Simulation summary

amorphous InGaZnO4, In atom (bonded to 5 O; 2.66 Å from the defect) at interstitial H (charge +1; as a hydroxyl; nearest metals Ga at 2.3 Å, In at 2.7 Å, In at 2.8 Å, Ga at 2.8 Å and In at 3.0 Å) by DFT (r2SCAN) (remark: not checked against measurements; a learned potential made the glass; without the cell's charged background, about 0.2 eV higher per unit of positive charge; with the core hole its sign may differ) -> initial-state In 1s binding-energy shift (relative to its element's mean in the defect-free film) 0.12 eV, initial-state In 1s binding-energy shift (relative to the same atom without the defect) 0.30 eV